Calculated properties

| Compound | Symmetry | System | Functional | Remark | Result | expt. |
|---|---|---|---|---|---|---|
| Si | C2/m | (001) surface, 12.5 Å film, hydrogen-capped | HSE06 | - | calculated direct gap Eg,dir 1.272 eV; surface energy γ relative to the bulk crystal and gas-phase H2 0.080 J/m2 | Si (Fd-3m): smallest direct gap 3.35 eV (298 K, unstrained, E0' transition at zone centre) |
| Hf3O | P6_322 | N_O center, 1 in 6 | r2SCAN | - | energy of substitution 1.58 eV | - |
| PdBaP | P-6m2 | neutral V_Ba center, 24-atom cell | rev-vdW-DF2 | doubtful | DOS within ~0.4 eV of EF 0.705 states/eV per atom | - |
| Sn3Zn6Sr2 | P31m | - | PBEsol | - | DOS within ~0.4 eV of EF 0.248 states/eV per atom | - |
| ZrPt7Si2 | I4/mmm | (100) surface, 4.0 Å film | optB88-vdW | - | DOS within ~0.2 eV of EF 0.658 states/eV per atom | - |
| LaAuSTe | R-3m | sheet, 1 layer | LDA (VWN) | - | DOS within ~0.2 eV of EF 0.036 states/eV per atom | - |
| GaCo2Sc3 | P4/mmm | Mn_Co center, 1 in 8 | MACE-MPA-0 (machine-learned potential) | - | energy of substitution 0.90 eV | - |
| La2GeI2 | R-3m | 2D form, 2 layers | r²SCAN+D3(BJ)-ATM | - | electron effective mass m* 0.31 m_0 | - |